When the (10-12) face of cadmium telluride (CdTe) (P6_422) (outermost layer CdTe, subsurface CdTe and CdTe) is calculated with r2SCAN+rVV10, the average surface stress (f_xx + f_yy)/2 (positive in tension) is 0.6 N/m.
When the (110) face of M-neodymium niobate (outermost layer NdO, subsurface O) is calculated with r²SCAN (remark: 4f levels left out), the average surface stress (f_xx + f_yy)/2 (positive in tension) is 1.5 N/m.
When the (100) face of SrZnPF (P4/nmm) (outermost layer SrZnPF, subsurface SrZnPF) is calculated with r²SCAN, the average surface stress (f_xx + f_yy)/2 (positive in tension) is 0.0 N/m.
We ran r²SCAN on the (001) face of MoSb2S (C2/m) (outermost layer Sb, subsurface Sb and Mo) and found that its average surface stress (f_xx + f_yy)/2 (positive in tension) is 0.3 N/m.
When the (101) face of EuPdGa3 (Cmcm) (outermost layer Ga, subsurface EuPdGa) is calculated with r²SCAN, the average surface stress (f_xx + f_yy)/2 (positive in tension) is 1.1 N/m.
When the (001) face of stannite copper zinc germanium sulfide (I-42m) (outermost layer half a layer of Cu, subsurface 2 S) is calculated with r²SCAN, the average surface stress (f_xx + f_yy)/2 (positive in tension) is -0.2 N/m.
When the (01-12) face of Ba3Ru2IrO9 (R-3m) (outermost layer half a layer of O, subsurface BaO) is calculated with r²SCAN, the average surface stress (f_xx + f_yy)/2 (positive in tension) is 0.7 N/m.
We ran r²SCAN on the (110) face of ScHf3N4 (Pm-3m) (outermost layer half a layer of Hf2N2, subsurface ScHfN2) and found that its average surface stress (f_xx + f_yy)/2 (positive in tension) is 2.3 N/m.